Calculated properties

Crystal & Space group & System & Functional & Remark & Calculated smallest valence-to-conduction band gap at the same k-point [eV] & measured \\
\hline
1T-SnSe$_2$ & - & -2.25% uniaxial strain along [0001], other dimensions held & DFT-HSE06 & - & 1.244 & unstrained SnSe2 (CdI2 type, P-3m1): smallest direct gap = 1.97 eV (single crystal, 77 K, allowed direct transitions, optical absorption edge) \\
AlBN$_2$ & Pmm2 & - & optB88-vdW & - & 3.384 & - \\
ordered GaTe$_{0.75}$S$_{0.25}$ & P3m1 & - & PBE0@PBE & - & 1.264 & - \\
B2PN & P-4m2 & -2.4% biaxial strain in the (001) plane, other dimensions held & PBE+D3 & - & 0.486 & - \\
WSe$_2$ & - & two-dimensional structure, on the lattice of WS2 & DFT-HSE06 & - & 2.683 & - \\
CuInTe$_2$ & I-42d & - & DFT (LDA) & doubtful: the gap is so narrow that the bands may be crossed or inverted & 0.094 & band gap = 0.94 eV (chalcopyrite, single crystal, 1.1e+17 carriers per cm³, 300 K, p-type, as-grown with slight In excess, optical absorption) \\
wurtzite AlN & P63mc & -2% uniaxial strain along [0001] & PBE0 & - & 6.250 & unstrained AlN (P63mc): band gap = 6.1 eV \\
GeSiN2O & P21 & - & HSE06@PBE & - & 5.177 & - \\
CdZn$_2$SSe$_2$ & P3m1 & at 1.5 GPa & HSE06@PBE & - & 2.309 & - \\
CO2 & Fd-3m & - & DFT-HSE06 & - & 6.015 & - \\
ordered Ge$_{0.5}$Si$_{2.5}$N$_4$ & I-4 & +1.6% biaxial strain in the (001) plane & HSE06@PBE & - & 5.263 & - \\
Sc$_2$Ge$_2$Te$_5$ & P-3m1 & - & vdW-DF-cx & - & 0.748 & - \\